{"formula": "NiMgO2", "sg": "P4/mmm", "xc": "r2SCAN+U", "mean atomic volume [Å^3/atom]": 9}
{"formula": "SnGaF4", "sg": "C2/m", "case": "119Sn Mössbauer spectroscopy", "xc": "r2SCAN", "isomer shift at Sn nuclei (CaSnO3 or SnO2 standard) [mm/s]": 3.86, "nuclear quadrupole splitting of Sn [mm/s]": 1.24, "electric field gradient Vzz at Sn [×10²¹ V/m²]": -14.5, "tin electric field gradient (EFG) asymmetry parameter": 0.41}
{"formula": "Al3Hf3C", "sg": "Fd-3m", "xc": "r2SCAN", "calculated band gap with SOC [eV]": 0.00}
{"formula": "InCuKCl6", "sg": "C2", "xc": "r2SCAN+rVV10 shifted to the HSE06 gap", "n at 589 nm along the indicatrix axis 40° from the crystallographic c axis": 1.68, "refractive index at 589 nm for light polarized at 45° to a": 1.78, "refractive index at 589 nm for light polarized along b": 1.81}